First-principles data

crystal	case	functional	remark	¹⁷O quadrupolar coupling constant C_Q [MHz]	asymmetry parameter of the nuclear quadrupole interaction
amorphous InGaZnO4 of low density (5.24 g/cm³)	O atom (bonded to 1 Ga and 2 Zn; 3.47 Å from the defect) at an O vacancy (charge 0; the missing O was bonded to 1 In, 2 Ga and 1 Zn; nearest metals Zn at 1.7 Å, Ga at 1.8 Å, Ga at 1.9 Å, In at 2.5 Å and Zn at 3.7 Å)	r2SCAN	such values missed their lab check; a learned potential made the glass	3.89	0.56